Calculated properties

DFT-r2SCAN predicts that Hf2PbC (P63/mmc) (face: (0 0 1), rich: Pb) has a minimum surface energy among (001) terminations at the Pb-rich end of the chemical potential range of 0.44 J/m^2 and a work function of the most stable (001) termination in the Pb-rich limit of 4.79 eV.